{"compound": "underdense amorphous InGaZnO₄ of density 4.75 g/cm³", "system": "In atom (bonded to 6 O; 2.65 Å from the defect) at interstitial H (charge +1; as a hydroxyl; nearest metals Zn at 2.6 Å, In at 2.6 Å, In at 2.7 Å, Ga at 3.3 Å and Ga at 3.6 Å)", "method": "r2SCAN", "remark": "such values missed their lab check, which had only other elements; a learned potential made the glass; includes a lasting rearrangement of the glass", "¹¹⁵In quadrupolar coupling constant C_Q [MHz]": -147, "EFG tensor asymmetry": 0.81}